Simulation summary

| formula | space group | theory | calculated least direct gap slope with log volume [eV] | hydrostatic bulk modulus [GPa] |
|---|---|---|---|---|
| La2O10Ti3Zn | I-4m2 | r²SCAN | 1.29 | 139 |
| F8I2Pb5 | R3m | r2SCAN+rVV10 | -2.74 | 51.8 |